Computed values

monoclinic BaBiO3 (No. 12), (100)-plane biaxial strain: +3%, cell clamped out of plane / PET-OMAD-S (machine-learned potential) / total energy per atom referenced to zero strain 23.27 meV per atom / average in-plane stress (σ_xx + σ_yy)/2 (tensile > 0) 7.009 GPa
Li2TaSbO6 (R3), +1.2% biaxial strain in the (11-20) plane / PBEsol / total energy per atom referenced to zero strain 2.797 meV per atom / average in-plane stress (σ_xx + σ_yy)/2 (tensile > 0) 3.836 GPa